When the reaction Si2H6(g) → Si2H5* + H* (dissociative adsorption) at the two atoms of one dimer (bare Ge and bare Ge) on adsorbate-free Ge-terminated Si(001) surface with 2×1 periodicity (2.36 nm² slab cell) is calculated with r²SCAN+rVV10, the length of the newly formed Si-Ge bond in the product is 2.38 Å and the length of the newly formed H-Ge bond in the product is 1.54 Å.